Computed values

Compound, Symmetry, System, Method, Remark, Result, observed
ScHfB₄, C2/m, (31-1) surface plane, DFT (PBEsol), -, surface energy σ 3.03 J/m2, -
Mg₂Zr₅O₁₂, P-1, -, r2SCAN meta-GGA, -, formation energy from the elements -3.55 eV atom⁻¹, -
CsNdCuTe3, P21/m, (011) surface, r2SCAN+rVV10, perhaps lowered by a distortion, surface energy σ 0.38 J/m2, -
GeSe₂, Ibam, -, HSE06+D3, -, magnetic moment per atom 0.00 μ_B/atom, -
La3SnO2, I4/mmm, -, "r2SCAN+rVV10, from the optical spectrum", -, "ωp,intra 3.16 eV", -
Ca7Ti6Nb2O24, R32, -, r2SCAN+rVV10, -, mass per unit volume 4.18 g cm⁻³; E_hull (compound itself excluded from the hull) 42 meV/atom; atomisation energy per atom 6.65 eV atom⁻¹, -
Bi₂Te₃, R-3m, -, HSE06+D3, -, calculated minimum direct band gap 0.63 eV; mass per unit volume 8.21 g cm⁻³; E_hull (compound itself excluded from the hull) -59 meV/atom, "smallest direct gap 0.18 eV, density 7.5 g/cm³ (solid at its melting point)"
Ta₃MnFe₈Al₄, Pm-3m, (100) surface plane, r2SCAN meta-GGA, -, surface energy σ 2.50 J/m2, -
(SF₃)(BF₄), P23, -, HSE06 hybrid DFT, -, calculated minimum direct band gap 7.73 eV, -
Pb₂TiO₆, Pbcn, "temperature: 300, grain: 50", "Boltzmann equation in PET-MAD, on a structure that the potential relaxed and DFT didn't", -, "average κL at 300 K (MLIP, BTE) 4.34 W/(m K); MLIP-BTE lattice thermal conductivity κL in the best-conducting direction at 300 K 4.95 W/(m K); smallest principal value of the MLIP-based BTE lattice thermal conductivity tensor at 300 K 3.21 W/(m K); lattice thermal conductivity anisotropy ratio κ_max/κ_min at 300 K (BTE, machine-learned potential) 1.54; isotopically pure mean κL at 300 K (MLIP, BTE) 4.34 W/(m K); average phonon broadening relative to mode frequency at 300 K from the BTE with a machine-learning force field 2.23 %", -
InMo₃Te₃, P6₃/m, -, r2SCAN+rVV10, -, bulk modulus K 42 GPa, -
Cu₂O₃, Fdd2, -, DD-r2SCANH with spin-orbit coupling, -, calculated energy gap 0.87 eV, -
ZnAlP₂N₅, Cm, "temperature: 300, grain: 20", r2SCAN meta-GGA, -, r2SCAN BTE lattice thermal conductivity along c at 300 K 34.35 W/(m K), -
Li₈Cu₈B₉C₃₀N₉I₁₆, P2, -, r2SCAN+rVV10, -, volume 17.2 Å^3/atom, -
Si3As4, C2/m, temperature: 300, Boltzmann equation in the hybrid HSE06, -, "average κL at 300 K (HSE06, BTE) 19.47 W/(m K); κL along the lowest-κL direction (HSE06, 300 K) 4.43 W/(m K); HSE06 anisotropy ratio (max/min) of the lattice thermal conductivity at 300 K 9.5; mean relative phonon linewidth at 300 K (HSE06) 0.5 %; proportion of lattice thermal conductivity due to interband phonon tunnelling at 300 K (Boltzmann transport, HSE06) 0.27 %", -
La₃ZnTiS₇, P6₃, -, r2SCAN meta-GGA, -, volume 23.4 Å^3/atom, -